compound  symmetry  system  theory  remark  result
Rb2Ag(SCN)3  P21/c  (010) surface, ending in Rb over N  r²SCAN  -  outward relaxation of surface Rb atoms relative to the slab center -0.27 angstrom
T-yttrium orthotantalate  -  tantalum interstitial (Taᵢ)  r²SCAN with HSE06 band edges  further charges may be stable  (+/0) level relative to the valence band maximum 4.70 eV; (+/0) level's depth below the conduction band minimum 1.36 eV; (0/-) level relative to the valence band maximum 4.94 eV; (0/-) level's depth below the conduction band minimum 1.11 eV
NaPTeO₅ (101̄)  P1̄  top layer Na, then O  r²SCAN  -  outward relaxation of surface Na atoms relative to the slab center -0.31 angstrom
alpha-aluminium trifluoride  R3̄c  silicon atom occupying an aluminum lattice site (Si(Al))  HSE  -  (+/-) level relative to the valence band maximum 8.70 eV; (+/-) level's depth below the conduction band minimum 1.82 eV